Q: What does SevenNet-l3i5+D3(BJ) (machine-learned potential) give for a neutral N vacancy (next to 2 Si) in Hf3Si3N8 (R3) (28-atom cell, from the pure elements)?
A: The E_f is 4.43 eV.

Q: What does PBE give for SeV (P63/mmc) (remark: not the ground state)?
A: The average DOS within approximately ±0.4 eV of the Fermi level is 0.758 states/eV per atom, the spin polarization near E_F is 52.20 % and the highest spin magnetic moment among all atomic sites is 2.648 μ_B.

Q: What does PBE give for N4Si2Zr (P21/m)?
A: The volume per atom is 12.6 Å^3/atom.

Q: What does PET-OMat-S+D3(BJ) (machine-learned potential) give for ordered Mg0.5Zn0.5Br2 (P-1)?
A: The volume per atom is 25.9 Å^3/atom.